molybdenum trioxide in R3c, no. 161 / G0W0 with the Bethe-Salpeter equation (from r2SCAN) / lowest zero-momentum exciton energy E$_X$ (G0W0/BSE) 3.49 eV / calculated exciton binding energy included in the optical gap 0.68 eV
SnP2O7 in R-3 / G0W0 with the Bethe-Salpeter equation (from r2SCAN) / lowest zero-momentum exciton energy E$_X$ (G0W0/BSE) 7.21 eV / calculated exciton binding energy included in the optical gap 1.12 eV
BiLiF$_4$ in I4$_1$/a, no. 88 / G0W0 with the Bethe-Salpeter equation (from r2SCAN) / lowest zero-momentum exciton energy E$_X$ (G0W0/BSE) 6.78 eV / calculated exciton binding energy included in the optical gap 1.38 eV
La2TiO3S2 in Cm / G0W0 with the Bethe-Salpeter equation (from r2SCAN) / lowest zero-momentum exciton energy E$_X$ (G0W0/BSE) 3.16 eV / calculated exciton binding energy included in the optical gap 0.66 eV